Computed values

Compound  Space group  Method  Remark  Result
kurgantaite SrCaB₅O₉Cl·H₂O  -  r2SCAN  signs depend on the cell's orientation  piezoelectric strain coefficient d31 -1.8 pC/N; piezoelectric strain coefficient d32 -1.3 pC/N; piezoelectric strain coefficient d33 6.8 pC/N; piezoelectric strain coefficient d34 4.2 pC/N; piezoelectric strain coefficient d35 -2.2 pC/N; piezoelectric strain coefficient d36 -1.2 pC/N
γ-BaAlF5  P21  r2SCAN  signs depend on the cell's orientation  piezoelectric strain coefficient d34 -4.9 pC/N; piezoelectric strain coefficient d36 9.9 pC/N
CaTa₄O₁₁  P6₃22, hexagonal  r2SCAN  signs depend on the cell's orientation  piezoelectric strain coefficient d14 -3.0 pC/N
Zr₂(PO₄)₂(SO₄) (zirconium phosphate sulfate)  Cc, monoclinic  r2SCAN  signs depend on the cell's orientation  piezoelectric strain coefficient d11 0.9 pC/N; piezoelectric strain coefficient d12 -0.1 pC/N; piezoelectric strain coefficient d13 -0.3 pC/N; piezoelectric strain coefficient d15 -0.8 pC/N; piezoelectric strain coefficient d24 1.7 pC/N; piezoelectric strain coefficient d26 1.0 pC/N
GaSbO4  I41md  r2SCAN  signs depend on the cell's orientation  piezoelectric strain coefficient d15 -0.1 pC/N; piezoelectric strain coefficient d31 0.0 pC/N; piezoelectric strain coefficient d33 0.3 pC/N
Zn2GaPN4  I-4  r2SCAN  signs depend on the cell's orientation  piezoelectric strain coefficient d14 3.4 pC/N; piezoelectric strain coefficient d15 -0.3 pC/N; piezoelectric strain coefficient d31 -0.5 pC/N; piezoelectric strain coefficient d36 2.8 pC/N
SrAsO₃  P1, triclinic  r2SCAN  signs depend on the cell's orientation  piezoelectric strain coefficient d11 -6.0 pC/N; piezoelectric strain coefficient d12 2.9 pC/N; piezoelectric strain coefficient d13 1.4 pC/N; piezoelectric strain coefficient d14 9.3 pC/N; piezoelectric strain coefficient d15 -5.5 pC/N; piezoelectric strain coefficient d16 0.0 pC/N
CaAg₂SiSe₄  I222, orthorhombic  r²SCAN+rVV10 and r²SCAN  signs depend on the cell's orientation  piezoelectric strain coefficient d14 54.4 pC/N; piezoelectric strain coefficient d25 13.7 pC/N; piezoelectric strain coefficient d36 48.0 pC/N
KYP₄O₁₂ (potassium yttrium polyphosphate)  P2₁, monoclinic  r2SCAN  signs depend on the cell's orientation  piezoelectric strain coefficient d14 -3.7 pC/N; piezoelectric strain coefficient d16 0.9 pC/N; piezoelectric strain coefficient d21 -1.6 pC/N; piezoelectric strain coefficient d22 -5.1 pC/N; piezoelectric strain coefficient d23 3.3 pC/N; piezoelectric strain coefficient d25 -5.7 pC/N
Mg₂CdTe₃  Cc, monoclinic  r²SCAN+rVV10 and r²SCAN  signs depend on the cell's orientation  piezoelectric strain coefficient d31 2.0 pC/N; piezoelectric strain coefficient d32 2.0 pC/N; piezoelectric strain coefficient d33 -4.0 pC/N; piezoelectric strain coefficient d35 0.2 pC/N
GaAl₂P₃  Cc, monoclinic  r2SCAN  signs depend on the cell's orientation  piezoelectric strain coefficient d11 -0.2 pC/N; piezoelectric strain coefficient d12 0.2 pC/N; piezoelectric strain coefficient d13 0.0 pC/N; piezoelectric strain coefficient d15 -0.4 pC/N; piezoelectric strain coefficient d24 -0.3 pC/N; piezoelectric strain coefficient d26 0.6 pC/N
In₃CrS₆  R3, rhombohedral  r²SCAN and PBEsol+U  signs depend on the cell's orientation  piezoelectric strain coefficient d11 -1.8 pC/N; piezoelectric strain coefficient d14 -0.7 pC/N; piezoelectric strain coefficient d15 -0.2 pC/N; piezoelectric strain coefficient d22 -1.2 pC/N; piezoelectric strain coefficient d31 -0.4 pC/N; piezoelectric strain coefficient d33 2.6 pC/N